dried amorphous SiO2, with strained, exposed Si and 1.4 free OH per nm², (dimethylamino)trimethylsilane adsorbed, 1.45 nm² cell, gas at 10 Pa / transition-state theory on HSE06-D3(BJ)//r²SCAN+rVV10 (remark: not checked against measurements; one patch of a glass that a learned potential made; the slab has a lower form) / log10 of the equilibrium fractional coverage by the intact molecule at 250 °C, ignoring reactions: -0.1